Computed values

We ran DFT (r2SCAN) on VPu3Na3S8 (R-3m) and found that its Pu 6d orbital occupancy per atom is 2.1, its Pu 5f orbital occupancy per atom is 5.3, its DOS-weighted average of E − EF over occupied Pu 5f states is -1.29 eV, its V 3d orbital occupancy per atom is 3.5, its DOS-weighted average of E − EF over occupied V 3d states is -2.05 eV and its S 3p orbital occupancy per atom is 4.7.
We ran DFT (r2SCAN) on Al17Mg2 (R-3m) and found that its Al 3p orbital occupancy per atom is 2.2 and its DOS-weighted average of E − EF over occupied Al 3p states is -4.22 eV.
We ran r2SCAN+rVV10 on InTl2NaI4 (P2/m) and found that its I 5p orbital occupancy per atom is 5.3 and its band center ε_5p − E_VBM of occupied I states is -2.66 eV.
We ran DFT (r2SCAN) on SrSbO2F (P21/m) and found that its Sb 5s orbital occupancy per atom is 1.5, its band center ε_5s − E_VBM of occupied Sb states is -6.43 eV, its Sb 5p orbital occupancy per atom is 1.6, its band center ε_5p − E_VBM of occupied Sb states is -3.42 eV, its O 2p orbital occupancy per atom is 5.1 and its band center ε_2p − E_VBM of occupied O states is -2.96 eV.
We ran DFT (r2SCAN) on K3C2O6 (Pnnm) and found that its K 3p orbital occupancy per atom is 6.0, its DOS-weighted average of E − EF over occupied K 3p states is -12.09 eV, its C 2p orbital occupancy per atom is 1.3, its DOS-weighted average of E − EF over occupied C 2p states is -6.03 eV, its O 2p orbital occupancy per atom is 4.8 and its DOS-weighted average of E − EF over occupied O 2p states is -3.22 eV.
We ran DFT (r2SCAN) on IrPbTlO4 (Imma) and found that its Tl 6s orbital occupancy per atom is 1.7, its DOS-weighted average of E − EF over occupied Tl 6s states is -4.23 eV, its Tl 6p orbital occupancy per atom is 0.7, its DOS-weighted average of E − EF over occupied Tl 6p states is -3.88 eV, its Pb 6s orbital occupancy per atom is 1.6 and its DOS-weighted average of E − EF over occupied Pb 6s states is -6.92 eV.
When C6H14Cl5MoN2O2 (P-1) is calculated with r2SCAN+rVV10, the N 2p orbital occupancy per atom is 2.7, the band center ε_2p − E_VBM of occupied N states is -5.86 eV, the H 1s orbital occupancy per atom is 0.6, the band center ε_1s − E_VBM of occupied H states is -6.10 eV, the Mo 4d orbital occupancy per atom is 3.8 and the band center ε_4d − E_VBM of occupied Mo states is -4.12 eV.
When FePtO4 (I41md) is calculated with r2SCAN+U, the Fe 3d orbital occupancy per atom is 5.6, the DOS-weighted average of E − EF over occupied Fe 3d states is -5.73 eV, the Pt 5d orbital occupancy per atom is 7.3, the DOS-weighted average of E − EF over occupied Pt 5d states is -4.50 eV, the O 2p orbital occupancy per atom is 4.9 and the DOS-weighted average of E − EF over occupied O 2p states is -3.53 eV.